Computed values

| formula | theory | remark | result |
|---|---|---|---|
| MgAg/InAlAs$_{2}$(110) Schottky contact | DFT (r2SCAN) | - | γ$_{int}$ 0.22 J/m^2 |
| Fe$_{3}$Si(110) (Fm$\bar{3}$m) on LaTaO$_{4}$(100) (P2$_{1}$/c) | r2SCAN+rVV10 with HSE06 band edges | this method failed a lab check: a barrier's change between two metals on one substrate | n-type SBH 0.60 eV; p-type SBH 4.39 eV |
| CuNbO$_{3}$(110) (C2/m)/HgCdTe$_{2}$(001) (P$\bar{4}$m2) [zincblende (100)] stack | r2SCAN+rVV10 | - | work of separation W$_{sep}$ 0.53 J/m^2; shortest interatomic distance across the interface 2.59 Å; dipole potential step across the interface 0.64 eV |
| BeTe(110) (F$\bar{4}$3m) deposited on InGaP$_{2}$(100) (P$\bar{4}$m2) [zincblende (110)], fit 2 | hybrid DFT (HSE06) | not checked against measurements | valence-band edge of the film above that of the substrate 0.20 eV; conduction-band edge of the film above that of the substrate 0.79 eV |
| Ti(11$\bar{2}$0)/1L-GaTe contact | r2SCAN+rVV10 | the sheet didn't stay whole | work per unit area to rigidly separate the interface 3.938 J/m^2; interfacial spacing 1.519 Å; WF of the contact 3.341 eV; E$_{vac}$(with sheet) − E$_{vac}$(without sheet) 1.400 eV |
| VB(001) (Cmcm)/AgLaOS(102) (P4/nmm) stack | r2SCAN+rVV10 | this method failed a lab check: work of separation | work of separation W$_{sep}$ 1.96 J/m^2 |
| Pm-3m TmTl(100) on Fm-3m Ni(100) | r2SCAN+rVV10 | - | work of separation W$_{sep}$ 4.07 J/m^2; shortest interatomic distance across the interface 2.35 Å; Φ(film) − Φ(substrate) -1.59 eV |
| amorphous Si0.9Ba0.1O1.9 on 4H-SiC | r2SCAN with hybrid band edges | a learned potential made the glass | valence-band edge of the semiconductor above that of the insulator 2.384 eV |